Simulation summary

We ran r2SCAN meta-GGA on an O atom (bonded to 1 In, 1 Ga and 1 Zn at 1.87 to 2.10 Å) in amorphous InGaZnO4 of low density (5.24 g/cm³) (defect-free, quenched sample 4) (remark: such values missed their lab check; a learned potential made the glass) and found that its quadrupole coupling C_Q of ¹⁷O is 4.27 MHz and its field-gradient asymmetry η is 0.32.